First-principles data

Crystal & Symmetry & Case & Method & Remark & Result \\
\hline
bare RuAl(110) & - & surface Ru atom (bonded to H, 6 Al and 4 Ru; level with the adsorbate-free surface's top heavy atom; one of 2 alike) beside reacted Pt(MeCp)Me3 (split into C8H12Pt (on Al and Ru), CH3 (on Al and Ru) and H (on Ru)), coverage 1.00 per nm² & r2SCAN+rVV10 & other products may be lower & bond length Ru-H 1.74 Å; shortest bond length Ru-Al 2.54 Å; longest bond length Ru-Al 2.68 Å; shortest bond length Ru-Ru 2.86 Å; longest bond length Ru-Ru 3.03 Å \\
MoP & P-6m2 & free-standing 0.44 nm diameter [10-10] nanowire, 6 atoms per repeat, as Mo3P3, in a competing spin state with moments of up to 0.59 μB that sum to 0.24 μB & r²SCAN & partly reconstructed from the ideal cut; magnetic here, unlike the bulk, perhaps spuriously & relative energy per 6-atom cell (above its spin state with moments of up to 0.49 μB that sum to 0.79 μB) 0.028 eV \\
hydrogenated amorphous silicon carbonitride (SiCN:H) with 21% H (modelled as Si46N32C26H28) & - & reaction Si-H + NH3 → Si-NH2 + H2 of one molecule with one Si-H bond, at one 1.48 Å bond picked as typical, with the attacked Si bonded to 1 H, 1 N and 2 C, and the leaving H to 1 Si & rev-vdW-DF2 on r2SCAN+rVV10 geometries & barely checked against measurements; the glass is a bond-switching model; this glass's gap and easiest reactions may be those of defects; probably about 0.2 eV too low, to judge by coupled cluster on molecules & transition-state energy (relative to the free gas and the empty glass) 1.91 eV; activation barrier (from the molecule's lowest state beside the bond) 2.25 eV \\
fluorinated α-Al2O3(0001), with 15.3 F per nm² & - & ligand transfer F* + BCl3 → Cl* + BFCl2, which hands Cl to a top Al atom (originally bonded to 3 O and 3 F; already with 2 Cl in place of as many F), 1.37 nm² cell & r2SCAN+rVV10 & not checked against measurements; a surface atom is also pulled from its site; the product has a lower form & reaction energy (from the separated reactants to the separated products) 1.32 eV; desorption energy of the gaseous product 0.12 eV \\